formula	symmetry	system	method	remark	surface energy [J/m2]
FeZnP2 (0001)	P6_3/mmc, #194	-	DFT (r2SCAN)	perhaps lowered by a distortion	0.78
B4C (20-3)	Cc, #9	-	DFT (r2SCAN)	may be polar	3.40
Li2Ca2NdLuF12 (10-10)	P3, #143	different surface termination	DFT (r2SCAN)	-	0.75
PdSi2P3 (100)	Imm2, #44	-	DFT (r2SCAN)	-	0.91
KNaTc2O6 (100)	Fm-3m, #225	-	DFT (r2SCAN)	-	0.91
MgMn2Zn	Fm-3m	(110) surface	DFT (r2SCAN)	-	1.27
Cd4TeSeS2 (102)	I-42m, #121	-	r²SCAN+rVV10	-	0.46
Ca4Y4Mn2Fe2GaZr3O24	Cc	(100) surface	DFT (r2SCAN)	-	1.56
Cs2Se2O7 (10-1)	P1, #1	-	DFT (r2SCAN)	-	0.16
YCo (30-31)	P6_3/mmc, #194	-	DFT (r2SCAN)	-	1.42
Cu3Rh2Ir6PS16 (110)	I-42m, #121	-	DFT (r2SCAN)	-	0.89
Er2Fe6Co6P7 (21-31)	P-6, #174	-	DFT (r2SCAN)	-	1.92